First-principles data

Task: estimate the RPBE result for the Eu3GaO(100) surface (P4/mbm).
Answer: non-dissociative N2 adsorption energy with the RPBE functional -0.53 eV

Q: What does RPBE give for the TiCoP(210) surface (Pnma)?
A: The non-dissociative N2 adsorption energy with the RPBE functional is -0.40 eV.